compound & system & theory & remark & result \\
\hline
low-density amorphous InGaZnO$_4$ (4.75 g/cm³) & Zn atom (bonded to 4 O at 1.89 to 1.96 Å), melt-quench model no. 8, without defects & HSE06 on r²SCAN geometries & such values missed their lab check; a learned potential made the glass & ⁶⁷Zn NQCC (C_Q) 14.4 MHz \\
Si dopant on the Zr site at the 180° (100) domain wall in orthorhombic Pca2_1 ZrO$_2$ & tetragonal order parameter of equal sign on both sides, polar layers in registry, charge q = 0, defect at (0, 0, 0) referred to the nonpolar parent cell, 51 Å² of wall per defect & LDA on r²SCAN+rVV10 geometries & not checked against measurements; the defect partly reverses its neighbours; the two domains differ here, though by symmetry they shouldn't & magnitude of ΔE between the domains on either side of the wall 0.494 eV \\
one rhodium atom on an unsupported 1T-HfS$_2$ monolayer with two sulfur vacancies, one on each side, at the closest possible distance & - & RPBE on r²SCAN+rVV10 geometries & not checked against measurements; leaving the opening costs more & through-plane migration barrier across the sheet from the landing site 1.62 eV \\
O-deficient, Mg-doped monoclinic Hf$_{0.5}$Zr$_{0.5}$O$_2$ (P21/c), 6.25% of cation sites holding Mg and 3.12% of O sites empty for charge neutrality & epitaxially strained to the (111) plane of the polar phase at 0% biaxial strain, in its own lowest-energy orientation, single Hf$_{15}$Zr$_{15}$Mg$_2$O$_{62}$ SQS & DFT-r2SCAN & not checked against measurements; the monoclinic phase is strongly distorted & ε$_r$^S (static, mean) 25.6; static out-of-plane κ at fixed strain, long axis ≈55° and twofold axis ≈55° from the film normal, normal within its acute angle 22.4; ⟨ε$_∞$⟩ 4.57; smallest eigenvalue of the static ε$_r$ tensor at zero strain change 16.8; intermediate principal value of the clamped static dielectric tensor 23.6; highest principal static k value at fixed strain 36.3 \\
gas-phase oxidative addition WCp2 + H2 → WH2Cp2 & - & r²SCAN-D4//ωB97X-D3(BJ) & the same calculation in ωB97M-V missed its lab check on activation energies; spin-contaminated; strong spin-orbit coupling is left out & ΔH‡(298 K) relative to separated reactants on the singlet surface 38.2 kJ/mol \\
host In-O bond close to the interface of an amorphous Al$_2$O$_3$ film on amorphous InGaZnO$_4$ & 3.3 Å into the amorphous InGaZnO4 from interface 2, total charge 0, reaction: In-O + NH3 → In-NH2 + H-O & RPBE & one path at one site in one model; not checked against measurements & ΔE‡ (forward) 1.02 eV; back-reaction barrier, E$_b$,rev 0.55 eV; reaction energy ΔE$_r$ (E$_{FS}$ − E$_{IS}$) 0.47 eV \\
gas-phase reaction MoO2Br2 + SiH3NHSiH3 → MoO2(N(SiH3)2)Br + HBr & second reactant: a molecular model of an imide bridge; surface modeled: silicon nitride & ωB97X-D3(BJ) & - & length of the newly formed Mo–N bond in the first product 1.91 Å; Mo–N Mayer bond order in the first product (new bond) 0.97; Hirshfeld charge of Mo in the first product 0.88 e; d(H–Br) of the new bond in the second product 1.42 Å; Mayer bond order of the second product's new hydrogen–bromine bond 0.99 \\
densified SiO$_2$ glass & one Cl2 molecule, single-cell bottleneck in a ring containing 8 silicon and 8 oxygen atoms, center-to-nearest-atom distance 2.12 Å in the pristine glass, closest approach 2.65 Å between Cl and O & transition-state theory on r²SCAN+rVV10 & not checked against measurements; the glass is a bond-switching model; for the intact gas, which may also react with the glass; a lower path may be missing; uncertain by an order of magnitude or more; a real film may be far more permeable & log10 permeability coefficient (mol m⁻¹ s⁻¹ Pa⁻¹) for that cell at 25 °C, dilute gas -78.3; log10 permeability coefficient (mol m⁻¹ s⁻¹ Pa⁻¹) for that cell at 200 °C, dilute gas -55.5; log10 permeability coefficient (mol m⁻¹ s⁻¹ Pa⁻¹) for that cell at 400 °C, dilute gas -43.9; log10 permeability coefficient (mol m⁻¹ s⁻¹ Pa⁻¹) for that cell at 900 °C, dilute gas -32.1 \\
slab model of the orthorhombic Pca21 HfO$_2$ (001) surface (free-standing, 6 cation layers) & bulk polarization along c, both surfaces with 4 H$_2$O adsorbed apiece per 26 Å² cell, surface polarity assigned as cleaved & r²SCAN+rVV10 & not checked against measurements; the film left that phase as it relaxed, and what it became depends on the search & mean d(M–O_3c) at the P⁻ surface 2.07 Å; ⟨q$_{Bader}$⟩ of O bound to 3 cations at the P− face -1.29 e; avg. OH–cation bond length (CN 2, negative polar face) 2.17 Å; mean Bader charge of μ_2-OH on the face at the negative end of the polarization -0.69 e; mean Bader charge of H2O bound to no cations (at the polarization's negative face) 0.00 e \\
polar orthorhombic (Pca21) ZrO$_2$ with Tm on 12.5% of the cation sites and compensating vacancies on 3.12% of the O sites & fully relaxed Zr$_{28}$Tm$_4$O$_{62}$ supercell, one special quasi-random structure & DFT-HSE06 & not checked against measurements; the polar phase is strongly distorted & VRH bulk modulus 196 GPa; polycrystalline shear modulus in the Hill approximation 85 GPa \\
F-covered Cu(111) (4.6 F atoms per nm² on the terrace) & etch step *CuF + *F → CuF2(g) (the Cu is an adatom, and takes F from the terrace), A = 0.88 nm² per surface cell & transition-state theory on RPBE//r²SCAN+rVV10 & not checked against measurements; the products lie above the transition state & common logarithm of k in s⁻¹ from the starting state of the path, 25 °C 11.1; common logarithm of k in s⁻¹ from the starting state of the path, 250 °C 12.0 \\
In-Ga-Zn oxide (amorphous, 1:3:2 metal atomic ratio) & Ga atom (bonded to 4 O; 3.77 Å from the defect) at interstitial H (charge -1; as a hydroxyl; nearest metals Zn at 2.5 Å, In at 2.7 Å, Ga at 2.8 Å, In at 2.8 Å and In at 3.0 Å) & DFT-r2SCAN & such values missed their lab check; a learned potential made the glass; metals trap two of the electrons, and in HSE06 such forms are almost never as stable as charge +1; includes a lasting rearrangement of the glass & gallium-71 quadrupolar coupling C_Q -22.9 MHz; η (EFG) 0.76 \\